DFT (PBEsol) gives rutile WO2 (space group P42/mnm) a compression modulus of 314 GPa.